Calculated properties

compound; symmetry; system; functional; ionization energy [eV]
Ca2MgC3O9; P-3c1; (10-14) surface plane; r2SCAN; 6.29
Ca2OCl2; Ibam; (010) surface plane; r2SCAN; 5.73
ZnCdSb3As; P21/c; (100) surface plane; r2SCAN; 4.52
CuInP2Se6; P-31c; (0001) surface; r2SCAN+rVV10; 5.22
uzonite (tetraarsenic pentasulfide); -; (10-1) surface plane; r2SCAN+rVV10; 6.20
Pd3P4S2; P21/c; (100) surface plane; r2SCAN+rVV10; 5.83
SnMgAsP; I212121; (102) surface plane; r2SCAN+rVV10; 5.37
Zn2Cu2Ca3P4; P-3m1; (0001) surface plane; r2SCAN; 3.71
Cu2Be7SnTe10; P-421m; (001) surface; r2SCAN; 4.96
Ga2HgS2; R-3m; (0001) surface plane; r2SCAN+rVV10; 6.28
Zn2SrSb2; P-3m1; (01-11) surface plane; r2SCAN+rVV10; 3.86
CuTeSeBr; P21/c; (001) surface plane; r2SCAN+rVV10; 5.49